[r2SCAN+rVV10] otherwise hydrogen-covered silicon (110) surface, reaction SiH4(g) → SiH3* + H* (dissociative adsorption) at two bonded surface atoms (bare Si and bare Si), in-plane supercell area 1.25 nm²: zero-point correction to the activation barrier (from the adsorbed state) = -0.01 eV, zero-point correction to the transition-state energy (relative to the separated reactants) = 0.04 eV, zero-point correction to the adsorption energy before reaction = 0.05 eV, zero-point correction to the reaction energy (from the separated reactants to the product) = 0.07 eV